First-principles data

Compound & Space group & System & Method & Result \\
\hline
Ge10Se3 & Im-3 & - & HSE06 hybrid DFT & computed E$_g$ 0.95 eV \\
Sn$_2$Ge & P4$_3$2$_1$2, no. 96 & temperature: 300 & Boltzmann equation in the hybrid HSE06 & average κ$_L$ at 300 K (HSE06, BTE) 6.18 W m-1 K-1; phonon thermal conductivity κ$_{ph}$ in the direction where it is lowest, from the Boltzmann equation with HSE06 at 300 K 4.36 W m-1 K-1; max-to-min anisotropy ratio of the phonon thermal conductivity at 300 K from HSE06 BTE calculations 1.63; HSE06 average phonon linewidth-to-frequency ratio at 300 K 1.1 %; HSE06 coherence fraction κ$_C$/(κ$_P$ + κ$_C$) at 300 K 1.00 % \\